mBEEF gives Ba2FeTaO6 in P4/mmm (using the Sr2FeTaO6 cell parameters) (remark: doubtful: the k-mesh, or the interpolation on it, may be too coarse) a magnetic moment per atom of 0.47 μ_B/atom.
GW (G₀W₀@r2SCAN) gives Cs2PbTe2 in Ibam (+2.4% biaxial strain in (001), no Poisson relaxation) a calculated E_gap of 2.60 eV.